DFT results

| Formula | Symmetry | Case | Method | Remark | Solution energy (against bulk Ag and bulk Si) [eV] |
|---|---|---|---|---|---|
| Ni3Si | Pm-3m, #221 | Ag replacing Si (Ag_Si) | optB86b-vdW on r²SCAN geometries | not checked against measurements | 3.24 |